Calculated properties

We ran r2SCAN+D3(BJ)-ATM on the (110) surface plane of tetragonal Mg2 Nb1 Pd3 [P4/mmm, #123] (thickness t = 8.2 Å) and found that its density of electronic states g(E) within roughly 0.2 eV on either side of the Fermi level is 0.538 states/eV per atom.
When the (0001) surface plane of rhombohedral Au1 Bi2 Pd3 Sb6 [R-3, #148] (thickness t = 7.4 Å) is calculated with r2SCAN (remark: doubtful), the density of electronic states g(E) within roughly 0.2 eV on either side of the Fermi level is 0.271 states/eV per atom.